DFT results

Formula  Case  Functional  Remark  Zn 2p core-level binding energy shift relative to the Zn average in the defect-free film [eV]
a-In-Zn-O (cation ratio In:Zn = 1:3)  Zn atom (with a share of the trapped electrons; neighbours O at 1.96, 2.01 and 2.01 Å; nearest metal Zn at 2.80 Å; 1.48 Å from the defect) at an O vacancy (charge 0; the missing O was bonded to 1 In and 3 Zn; nearest metals Zn at 1.5 Å, Zn at 1.5 Å, In at 2.1 Å, Zn at 2.5 Å and Zn at 3.0 Å)  HSE06 ΔSCF on r2SCAN geometries  not checked against measurements; a learned potential made the glass; it may ionize in a larger cell  0.02
amorphous In-Zn oxide (In:Zn = 5:1)  Zn atom (with a share of the trapped electrons; neighbours O at 1.94, 1.97 and 2.01 Å; nearest metal In at 2.88 Å; 4.53 Å from the defect) at interstitial H (charge -1; as a hydroxyl; nearest metals Zn at 2.5 Å, In at 2.7 Å, In at 2.9 Å, In at 2.9 Å and In at 3.1 Å)  r2SCAN ΔSCF  not checked against measurements; a learned potential made the glass; it may ionize in a larger cell; metals trap two of the electrons, and in HSE06 such forms are almost never as stable as charge +1; includes a lasting rearrangement of the glass; without the cell's charged background, about 0.2 eV higher per unit of positive charge  -0.17